[PET-MAD-S 1.6 (machine-learned potential)] InCu3O2 [P2], +2.4% axial strain in the [100] direction: volume = 15 Å³/atom
[SCAN] InAlN2 [P-6m2], P = 16 GPa: volume = 12 Å³/atom
[GGA-PBE] YSc2N3 [P-3m1], +2% uniaxial strain along [0001], other dimensions held: lowest optical phonon at the zone centre (negative if imaginary) = 134.0 cm⁻¹
[GGA-PBEsol] WMoAl10 [P312], +1% (0001) biaxial strain: volume = 15 Å³/atom